DFT results

Compound  Functional  Remark  Result
DyCl3 (001) on Ge (100)  r²SCAN+rVV10  -  work of separation (WoS) 0.349 J m⁻²; shortest interfacial contact distance 2.51 Å; interfacial dipole energy 0.400 eV
TiSi2 (001) [Cmcm] on CrB (111)  r²SCAN+rVV10  -  work of separation (WoS) 3.47 J m⁻²; shortest interfacial contact distance 2.10 Å; contact potential difference -0.709 eV
RbDyS2 (11-20) on SrTiO3 (110), lattice match 2  r²SCAN+rVV10  -  work of separation (WoS) 0.726 J m⁻²; shortest interfacial contact distance 2.23 Å; interfacial dipole energy -0.253 eV
FePt (100) on bcc W (110)  r²SCAN+rVV10  -  work of separation (WoS) 4.83 J m⁻²; shortest interfacial contact distance 2.59 Å; contact potential difference -0.344 eV
RbAu (110) on monoclinic Ga2O3 (100)  r²SCAN+rVV10  -  work of separation (WoS) 0.757 J m⁻²; shortest interfacial contact distance 2.64 Å; interfacial dipole energy -1.47 eV
P63/mmc Ti(0001) on P-3m1 PdTe2(0001)  r²SCAN+rVV10  -  work of separation (WoS) 2.80 J m⁻²; shortest interfacial contact distance 2.63 Å; contact potential difference -0.266 eV
Rb2PtC2 (10-10) on KF (100)  r²SCAN+rVV10  -  work of separation (WoS) 0.237 J m⁻²; shortest interfacial contact distance 2.83 Å; interfacial dipole energy -0.333 eV
SnS (100) on Ge (111)  r²SCAN+rVV10  -  work of separation (WoS) 0.731 J m⁻²; shortest interfacial contact distance 2.34 Å; interfacial dipole energy -1.10 eV
ZnTe (100) on PrN (100), lattice match 2  r²SCAN+rVV10  -  work of separation (WoS) 1.10 J m⁻²; shortest interfacial contact distance 1.96 Å; interfacial dipole energy 1.80 eV
Hf2S (0001) on Cu (111)  r²SCAN+rVV10  -  work of separation (WoS) 3.95 J m⁻²; shortest interfacial contact distance 2.52 Å; contact potential difference -0.417 eV
Ni3P (110) on Ge (100)  r²SCAN+rVV10  this method failed a lab check: work of separation  work of separation (WoS) 2.15 J m⁻²
Cu2SnTe3 (010) on Ca2Ta2O7 (110)  r²SCAN+rVV10  this method failed a lab check: work of separation  work of separation (WoS) 0.311 J m⁻²
I4/mmm NbGa3(101) on Cmcm Al2TiO5(010)  r²SCAN+rVV10  this method failed a lab check: work of separation  work of separation (WoS) 1.11 J m⁻²
YF3 (101) on KLuS2 (0001)  r²SCAN+rVV10  -  work of separation (WoS) 0.317 J m⁻²; shortest interfacial contact distance 2.62 Å; interfacial dipole energy 1.30 eV
TaNi2 (001) on NbSi2 (10-10)  r²SCAN+rVV10  -  work of separation (WoS) 4.57 J m⁻²; shortest interfacial contact distance 2.15 Å; contact potential difference 0.731 eV
Cr(110) on TiAl-ended Ti3AlN(001) (antiperovskite structure)  r²SCAN+rVV10  -  interfacial cleavage energy 3.53 J m⁻²; effective work of adhesion min(W_sep, 2γ_metal) 3.53 J m⁻²; equilibrium contact angle 82.8 °; metal–substrate distance 2.27 Å